Simulation summary

Calculations on gaseous MnCp(CO)2(NCMe)⁺ (doublet, cation of: (acetonitrile)dicarbonyl(cyclopentadienyl)manganese) with ωB97X-D3(BJ) yield a ∠Cp–Mn–N of 126 degrees.